Computed values

K3Tm3US8 (R-3m, No. 166) by r²SCAN+rVV10 → n-type DOS effective mass 8.4 m₀, effective density of states in the conduction band at 300 K 6.1e+20 cm⁻³, energy distance to the next-lowest conduction band with the same spin orientation 0.12 eV, effective hole mass 24 m₀, hole DOS effective mass 11 m₀, effective density of states in the valence band at 300 K 9.1e+20 cm⁻³